{"compound": "SnGe2Br6", "space_group": "C2/m", "method": "evGW0@r²SCAN", "calculated smallest direct gap [eV]": 3.217}
{"compound": "α-rubidium azide", "method": "HISS+SOC", "calculated smallest direct gap [eV]": 6.071}
{"compound": "Al2CS", "space_group": "P-4m2", "system": "under +2.25% shear between [001] and [110]", "method": "r²SCAN", "calculated smallest direct gap [eV]": 1.745}
{"compound": "ordered Mg0.5Zn0.5S0.5Se0.5", "space_group": "Pmm2", "method": "evGW0@r²SCAN", "calculated smallest direct gap [eV]": 3.826}
{"compound": "Ba2HfSe4", "space_group": "I4/mmm", "system": "+1.5% (001) biaxial strain, out-of-plane dimension fixed", "method": "DD-RSH-CAM", "calculated smallest direct gap [eV]": 1.667}
{"compound": "AcGaF6", "space_group": "R-3m", "system": "external pressure of 8 GPa", "method": "HSE06", "calculated smallest direct gap [eV]": 9.041}
{"compound": "PbSn4SeTe4", "space_group": "I4mm", "system": "+3% (100) biaxial strain, out-of-plane dimension fixed", "method": "N12", "calculated smallest direct gap [eV]": 0.363}
{"compound": "RbLaO2", "space_group": "R-3m", "system": "with the lattice vectors of KLaO2", "method": "HSE06", "calculated smallest direct gap [eV]": 4.702}
{"compound": "RbKAuAs", "space_group": "P21/m", "method": "HSE06", "calculated smallest direct gap [eV]": 1.547}
{"compound": "antimony sulfide iodide", "space_group": "P3m1", "method": "LAK", "calculated smallest direct gap [eV]": 1.891, "experiment": "SbSI (phase not stated): smallest direct gap = 2.03 eV (thermoabsorption)"}
{"compound": "LiSrAs", "space_group": "P63/mmc", "method": "revTPSS", "calculated smallest direct gap [eV]": 1.350}
{"compound": "Ca4NPTe", "space_group": "Cmcm", "method": "HISS", "calculated smallest direct gap [eV]": 2.253}